Pt10HgPbSi2 (Pmmm) was studied in DFT-PBEsol, where its N(E) within ~0.4 eV of E_F equals 0.434 states/eV per atom.
Mg2BVO6 (R3) was studied in GW (G0W0 from PBE), where its calculated band gap equals 5.20 eV.
Within DFT-PBE, TaVS5 (C2/m) is found to have a mean atomic volume of 29.2 Å³ per atom.
Within SevenNet-l3i5 (machine-learned potential), Sc2ZnSn (P4/mmm) (remark: doubtful: it relaxed to a cell whose proportions differ from the given one's by over 8%) is found to have a single-crystal elastic constant C44 of 17.43 GPa, a VRH Poisson's ratio of 0.405, a polycrystalline P-wave velocity of 3.911 km/s, a transverse wave speed c_T in a polycrystalline solid of 1.560 km/s and a Debye temperature Θ_D from the average sound velocity of 191.3 K.
K2CuGaH6 (Fm-3m) (at 3 GPa) was studied in DFT-PBEsol, where its N(E) within ~0.2 eV of E_F equals 0.106 states/eV per atom.
Al2AsSb (F-43m) (-1.5% biaxial strain in the (001) plane) was studied in DFT-PBEsol, where its m_h* (harmonic average over directions) equals 0.189 m_e, its energy relative to the unstrained structure equals 3.496 meV/atom and its mean in-plane stress σ_∥ (positive = tensile) equals -1.431 GPa.
CdAs2 (I4122) (ε_biax = +3% in the (001) plane) was studied in CHGNet 0.3.0 (machine-learned potential) (remark: without LO-TO splitting), where its top zone-centre optical mode equals 194 cm-1.
Within GFN1-xTB (tight binding), GeSi3C3Sn (P3m1) (+0.8% uniaxial deformation along [11-20]) is found to have a mean atomic volume of 14.4 Å³ per atom.